Simulation summary

compound  system  functional  remark  result
amorphous oxide with a metal composition of In:Ga:Zn = 3:1:2  Zn atom (neighbours O at 1.97, 1.99, 2.08 and 2.18 Å; H at 1.78 Å; nearest metal Zn at 2.82 Å; 1.78 Å from the defect) at interstitial H (charge -1; as H on metal; nearest metals Zn at 1.8 Å, In at 1.8 Å, Ga at 2.3 Å, Zn at 2.6 Å and In at 3.5 Å)  DFT-r2SCAN  not checked against measurements; a learned potential made the glass; usually not the lowest form at this charge; without the cell's charged background, about 0.2 eV higher per unit of positive charge; with the core hole its sign may differ  initial-state Zn 1s binding-energy shift (relative to its element's mean in the defect-free film) 0.41 eV; initial-state Zn 1s binding-energy shift (relative to the same atom without the defect) 0.18 eV
CH3CH(CH3)NCH adsorbed on Ni(111)  -  rev-vdW-DF2  -  shortest bond from adsorbate C to surface Ni 1.86 Å; shortest bond from adsorbate N to surface Ni 1.92 Å; longest C-N bond length within the adsorbate 1.49 Å; longest C-C bond length within the adsorbate 1.53 Å
a regular Hf-O bond near the interface of amorphous HfO2 on amorphous InGa3Zn2O8  3.0 Å into the amorphous HfO2 from interface 1, total charge 0, reaction: among the atoms of Hf-O + HF, a step that breaks O-Hf, O-H, O-Hf, O-Hf, Hf-O, Hf-O and Hf-F and forms Zn-O, O-Hf, O-Hf, O-Hf, O-Hf, O-Hf, O-H, Hf-F, Hf-O, Hf-F and Hf-O  HISS  one path at one site in one model; a more direct path may be much lower; may include a change elsewhere in the stack; more than one step, with one saddle converged; not checked against measurements  forward barrier 0.94 eV; reverse barrier 0.89 eV
gas-phase reaction GeEt4 → GeHEt3 + C2H4  -  PBE0-D3(BJ)  -  magnitude of the transition state's imaginary frequency 1006 cm-1; C-H distance in the transition state (breaking bond) 1.354 Å; Ge-C distance in the transition state (breaking bond) 2.452 Å; Ge-H distance in the transition state (forming bond) 1.732 Å
RuO⁺ + I + 2e⁻ channel in electron ionization of gaseous RuOI  -  ωB97M-V//ωB97X-D3(BJ)  not checked against measurements; includes a large, rough spin-orbit shift; a ground state's spin is unsure  thermochemical threshold energy at 0 K 10.79 eV
reaction Rh(C2H4)2(Cp)* → Rh(C2H4)(Cp)* + C2H4* on Rh(111) precovered with 10.2 O per nm²  1.57 nm² of surface per periodic cell  harmonic transition-state theory on r2SCAN+rVV10//rev-vdW-DF2  the same calculation in rev-vdW-DF2 missed its lab check on clean surfaces' barriers; includes a transfer of charge that depends on the cell, and is probably overstated; the slab's lower magnetic state isn't used; may be too fast, as any rise to the separated fragments isn't counted  log10 of the forward rate constant in s⁻¹ (200 °C) 8.9; log10 of the forward rate constant in s⁻¹ (300 °C) 9.7; log10 of the forward rate constant in s⁻¹ (400 °C) 10.3
AlN(10$\bar{1}$0) passivated with one NH$_2$ group on every outermost Al and one H atom on every outermost N  band of the rock of NH2 bonded to Al (mixed with the wag of NH2 bonded to Al; the higher in wavenumber of 2 such; one mode per cell) at the reacting site after the step N-H* + HfCl4 → N-HfCl3* + HCl, cell covering 0.9 square nanometres  HSE06-D3(BJ)  the product may have lower forms  harmonic wavenumber 798 cm-1
CH$_3$C(C)CHC(CH$_3$)CO_ads on ruthenium (0001)  -  r2SCAN+rVV10//rev-vdW-DF2  the same calculation in rev-vdW-DF2 missed its lab check  formation energy (against CH4(g), H2O(g) and H2(g)) 5.57 eV
hydroxylated α-cristobalite SiO$_2$(101) with 4.9 single silanols per nm²  reaction O-AlMe2* + H2O → O-AlMe(OH)* + CH4 (co-reactant's ligand exchange; following O-H* + AlMe3 → O-AlMe2* + CH4; the grafted Al is bonded to one O and one OH of the surface), cell cross-section 1.63 nm² parallel to the surface  rev-vdW-DF2//r2SCAN+rVV10  not checked against measurements  adsorption energy before reaction (negative if bound) -0.89 eV; reaction energy (from the separated reactants to the separated products) -1.47 eV; reaction energy (from the separated reactants to the separated products, at the best site found) -1.85 eV; reaction energy (from the separated reactants to the adsorbed products, before desorption) -1.18 eV
gas-phase reaction Al(C2H5)2Cl → Al(C2H5)Cl + C2H5  -  PBE0-D3(BJ)  not checked against measurements  reaction enthalpy at 298 K 303.5 kJ/mol; reaction entropy at 298 K and 1 bar 194 J/(mol K)
amorphous Si3N4 with 4.3 NH2 and 4.3 NH per nm²  reaction [CH3O3S]* + Ru(EtCp)2 → EtCp* + [CH3O3S]Ru(EtCp) (Ru(EtCp)2 = bis(ethylcyclopentadienyl)ruthenium) at a full inhibitor layer of methanesulfonic acid (bound by MeSO3H + NH2* → CH3SO3* + NH3; 3.4 per nm²), less one molecule per cell,, 1.16 nm² cell, gas at 10 Pa  transition-state theory on optB88-vdW//r2SCAN+rVV10  not checked against measurements; from a constrained structure, not a true saddle; its edge-sharing tetrahedra may be unusually reactive; one patch of a glass that a learned potential made; the final products' energy is unknown; the slab has a lower form; with estimated vibrations  log10 of the net rate per site in s⁻¹, ignoring competing reactions (150 °C) -50.6; log10 of the net rate per site in s⁻¹, ignoring competing reactions (250 °C) -41.2; log10 of the net rate per site in s⁻¹, ignoring competing reactions (350 °C) -34.8
one Mn atom on free-standing graphene with a single C vacancy, at 4% biaxial tension  -  rev-vdW-DF2 on r2SCAN+rVV10 geometries  not checked against measurements; leaving the opening costs more  barrier to pass through the sheet from where it lands 1.37 eV